gas-phase ligand exchange PtH2(MeCp)(CH3) + BH3 → PtH3(MeCp) + BH2CH3 by ωB97M-V//ωB97X-D3(BJ) (remark: not checked against measurements) -> activation enthalpy at 298 K (from separated reactants, singlet path) 65.8 kJ/mol